## CsCl-type CaTl (Pm-3m), Hf_Ca, 12.5% Hf
GGA-PBE results
remark: doubtful
electronic density of states near the Fermi level (within about 0.4 eV): 0.597 states/eV per atom

## orthorhombic Co3Fe2Ni (Pmm2)
r2SCAN meta-GGA results
electronic density of states near the Fermi level (within about 0.4 eV): 0.820 states/eV per atom
spin polarization around the Fermi energy: -69.39 %
maximum atom-resolved spin moment: 2.862 μB

## cubic ZrV3 (Fm-3m)
GGA-PBEsol results
electronic density of states near the Fermi level (within about 0.4 eV): 1.806 states/eV per atom

## orthorhombic TiTaSi4 (Amm2)
rev-vdW-DF2 results
electronic density of states near the Fermi level (within about 0.4 eV): 0.402 states/eV per atom

## monoclinic HfTaPd2Si4 (Pm), Pt_Pd (site 1 of 2), under -1% of biaxial strain in the (100) plane (on the ordered crystal's own axes), 25% Pt
LAK results
electronic density of states near the Fermi level (within about 0.4 eV): 0.342 states/eV per atom

## tetragonal Si5C3Ge2 (I-4m2), In_Si (site 3 of 3), 20% In
r2SCAN meta-GGA results
electronic density of states near the Fermi level (within about 0.4 eV): 0.116 states/eV per atom

## WN (P63mc), (10-10) surface, 5.0 Å film
PW91 results
remark: doubtful
electronic density of states near the Fermi level (within about 0.4 eV): 0.801 states/eV per atom

## PbSi5 (P3m1), Sb substituting for Pb, 1 in 4
GGA-PBE results
electronic density of states near the Fermi level (within about 0.4 eV): 0.178 states/eV per atom

## zirconium carbosulfide MAX phase, Hf_Zr, 25% Hf
GGA-PBEsol results
electronic density of states near the Fermi level (within about 0.4 eV): 0.220 states/eV per atom

## hexagonal tin (P6_3/mmc)
revPBE results
electronic density of states near the Fermi level (within about 0.4 eV): 0.110 states/eV per atom

## hP12-WB2 (P63/mmc), C substituting for B (site 2 of 3), 12.5% C
SCAN results
electronic density of states near the Fermi level (within about 0.4 eV): 0.388 states/eV per atom

## hexagonal yttrium disilicide, C_i[0], 24-atom cell
GGA-PBEsol results
electronic density of states near the Fermi level (within about 0.4 eV): 0.463 states/eV per atom

## monoclinic Ru3IrO8 (P2/m), N_O (site 4 of 4), 6.25% N
DFT-LDA results
electronic density of states near the Fermi level (within about 0.4 eV): 0.569 states/eV per atom

## hexagonal Mg5Hg3 (P6_3/mcm)
SCAN results
electronic density of states near the Fermi level (within about 0.4 eV): 0.287 states/eV per atom

## orthorhombic Nb2WTa2 (Fmm2)
r2SCAN meta-GGA results
electronic density of states near the Fermi level (within about 0.4 eV): 1.045 states/eV per atom

## rhombohedral Ta3W3Al2 (R32)
GGA-PBEsol results
remark: doubtful
electronic density of states near the Fermi level (within about 0.4 eV): 0.739 states/eV per atom

## Co5Pt4Pd (P4/mmm), Au substituting for Pt (site 1 of 2), 25% Au
GGA-PBE results
electronic density of states near the Fermi level (within about 0.4 eV): 1.177 states/eV per atom
spin polarization around the Fermi energy: -67.44 %
net spin magnetic moment per cell: 10.76 μB
maximum atom-resolved spin moment: 1.933 μB

## orthorhombic WMoSO3 (Amm2)
revTPSS results
electronic density of states near the Fermi level (within about 0.4 eV): 0.425 states/eV per atom

## orthorhombic RuZnB4 (Pmm2), V_Ru[0], 24-atom cell
GGA-PBE results
electronic density of states near the Fermi level (within about 0.4 eV): 0.355 states/eV per atom

## trigonal Zr2S3Te (P3m1), V_Te[0], 24-atom cell
optB88-vdW results
remark: doubtful
electronic density of states near the Fermi level (within about 0.4 eV): 0.373 states/eV per atom

## tetragonal PbCd2Sn2S5 (I4/mmm)
r2SCAN+rVV10 results
electronic density of states near the Fermi level (within about 0.4 eV): 0.049 states/eV per atom

## orthorhombic Ba2GeSi (Amm2), Ba_i[0], 28-atom cell
GGA-PBE results
electronic density of states near the Fermi level (within about 0.4 eV): 0.444 states/eV per atom

## trigonal ScVBr6 (P-31m), Ti_Sc, 1 in 6
DFT-LDA results
remark: doubtful
electronic density of states near the Fermi level (within about 0.4 eV): 0.478 states/eV per atom
spin polarization around the Fermi energy: 83.73 %

## hexagonal tantalum diboride
GGA-PBE results
electronic density of states near the Fermi level (within about 0.4 eV): 0.333 states/eV per atom

## K4SbP2 (Cmcm)
GGA-PBE results
electronic density of states near the Fermi level (within about 0.4 eV): 0.247 states/eV per atom
mixing enthalpy with respect to Cmcm K4Sb3 and Cmcm K4P3: 47.45 meV atom⁻¹

## orthorhombic PbSi4CGe4 (Imm2)
GGA-PBEsol results
remark: doubtful
electronic density of states near the Fermi level (within about 0.4 eV): 0.152 states/eV per atom

## cubic CdNi2O4 (Fd-3m)
PBEsol+U results
electronic density of states near the Fermi level (within about 0.4 eV): 0.453 states/eV per atom
spin polarization around the Fermi energy: 99.72 %
maximum atom-resolved spin moment: 1.350 μB

## monoclinic CoCu4 (C2/m)
GGA-PBEsol results
electronic density of states near the Fermi level (within about 0.4 eV): 0.704 states/eV per atom
spin polarization around the Fermi energy: -51.92 %
maximum atom-resolved spin moment: 1.407 μB

## cubic CaCd3 (Pm-3m), Cd_i[0], 32-atom cell
SCAN results
electronic density of states near the Fermi level (within about 0.4 eV): 0.463 states/eV per atom

## A15 Mo3Ge, Ga_Ge, 12.5% Ga
DFT-LDA results
electronic density of states near the Fermi level (within about 0.4 eV): 0.506 states/eV per atom

## tetragonal IrCu6Al (P4/mmm), Ni_Ir, 1 in 4
LDA (VWN) results
electronic density of states near the Fermi level (within about 0.4 eV): 0.372 states/eV per atom

## Ta5NbSb2 (P-4m2)
GGA-PBE results
electronic density of states near the Fermi level (within about 0.4 eV): 0.493 states/eV per atom
mixing enthalpy with respect to Pm-3n Nb3Sb and Pm-3n Ta3Sb: -0.070 meV atom⁻¹